DFT results

Within r2SCAN+U, a random solid solution of Mg(Ti0.25Cr0.75)2O4 (C2/m) is found to have a formation enthalpy of -2.74 eV per atom. Within r2SCAN+rVV10, luzonite-type In3GaAs4 (P-43m) is found to have a formation enthalpy of -0.37 eV per atom. ZnCo4La (P-6m2) was studied in r2SCAN, where its formation enthalpy equals 0.01 eV per atom. C10H16Cl4CuN2 (P1) was studied in r2SCAN+rVV10, where its formation enthalpy equals -0.27 eV per atom. When MnS2 (Pa-3) is measured, the formation enthalpy is -225.71 kJ/mol (298 K). Within r2SCAN+rVV10, MnS2 (R-3m) is found to have a formation enthalpy of -0.80 eV per atom. Sr3Al3NbSi2O14 (P321) was studied in r2SCAN, where its formation enthalpy equals -3.28 eV per atom. Within r2SCAN+rVV10, a random solid solution of Cu2CdSnTe1.5S2.5 (I-42m) is found to have a formation enthalpy of -0.39 eV per atom. GdNHBr (P63mc) was studied in r2SCAN+rVV10, where its formation enthalpy equals -1.52 eV per atom. Within r2SCAN+rVV10, ZrInS2 (P3m1) is found to have a formation enthalpy of -1.31 eV per atom. A random alloy of Pb0.733Cr0.267Te (Fm-3m) was studied in r2SCAN+rVV10, where its formation enthalpy equals -0.39 eV per atom. A random solid solution of Gd0.5Ca0.5TiO3 (Pnma) was studied in r2SCAN+U, where its formation enthalpy equals -3.50 eV per atom. AgCuSnTe3 (P21/m) was studied in r2SCAN+rVV10, where its formation enthalpy equals -0.08 eV per atom. TaTe4 (P4/ncc) was studied in r2SCAN+rVV10, where its formation enthalpy equals -0.30 eV per atom. Within r2SCAN, a random alloy of Nb0.5Ti1.5AlC (P63/mmc) is found to have a formation enthalpy of -0.75 eV per atom. BiYCl6 (C2) was studied in r2SCAN+rVV10, where its formation enthalpy equals -1.94 eV per atom. Ce2SiI2 (P-3m1) was studied in r2SCAN+rVV10, where its formation enthalpy equals -1.26 eV per atom.